Simulation summary

Formula & Space group & Case & Functional & Remark & Result \\
\hline
MgLa$_2$Sn$_9$ & P4/mmm & neutral Mg antisite on the La site (Mg$_{La}$), simulation box of 24 atoms & DFT (LDA) & - & density of states within about 0.4 eV of the Fermi level 0.508 states/eV per atom \\
Ti$_2$InN MAX phase & - & Hf atom occupying an In lattice site (Hf$_{In}$), 12.5% Hf substitution & DFT (PBEsol) & - & density of states within about 0.4 eV of the Fermi level 0.599 states/eV per atom \\
ScTe & P6$_3$/mmc & (11-20) slab, 10.2-Å-thick slab & DFT (r2SCAN) & - & density of states within about 0.4 eV of the Fermi level 0.789 states/eV per atom \\
ordered Sr$_{4.5}$Ca$_{0.5}$Si$_3$ & C2/m & Ba atom occupying a Sr lattice site (Ba$_{Sr}$) (4-fold site), 1 in every 18 substituted & hybrid DFT (HSE06) & - & density of states within about 0.4 eV of the Fermi level 0.332 states/eV per atom \\
CoCuSn$_4$ & P4/mmm & Ni atom occupying a Cu lattice site (Ni$_{Cu}$), 1 in every 4 substituted & MS-PBEl & - & density of states within about 0.4 eV of the Fermi level 0.426 states/eV per atom \\
Ag$_6$Al & R-3 & neutral Ag monovacancy (V$_{Ag}$), simulation box of 28 atoms & MVS & - & density of states within about 0.4 eV of the Fermi level 0.277 states/eV per atom \\
Sc$_3$Cu$_2$Ga$_3$ & Cmcm & Ge atom occupying a Ga lattice site (Ge$_{Ga}$) (10-fold site), 1 in every 18 substituted & r2SCAN+SOC & - & density of states within about 0.4 eV of the Fermi level 0.552 states/eV per atom \\
MgRu6As4 & P-6m2 & Pt substituting for Ru (4-fold site), 1 in 18 & hybrid DFT (HSE06) & - & density of states within about 0.4 eV of the Fermi level 0.349 states/eV per atom \\
NbWMo$_2$Se$_8$ & Imm2 & neutral Se monovacancy (V$_{Se}$) (site 2 of 4), simulation box of 24 atoms & optB88-vdW & doubtful: the cell's symmetry or starting geometry may have kept it from a lower structure & density of states within about 0.4 eV of the Fermi level 0.387 states/eV per atom \\
ordered Hf$_{3.5}$Ti$_{0.5}$C$_3$N & Cm & neutral N monovacancy (V$_{N}$) (site 1 of 2), simulation box of 32 atoms & DFT (PBEsol) & - & density of states within about 0.4 eV of the Fermi level 0.185 states/eV per atom \\
α-Sn & Fd-3m & Mo on a lattice site (Mo$_{Sn}$), 1 in every 32 substituted & AM05 & - & density of states within about 0.4 eV of the Fermi level 0.181 states/eV per atom; net spin moment of the cell 2.044 μB; largest spin moment on one atom 1.837 μB \\
Nb3In & Pm-3n & Au substituting for Nb, 1 in 24 & r2SCAN+rVV10 & - & density of states within about 0.4 eV of the Fermi level 1.014 states/eV per atom \\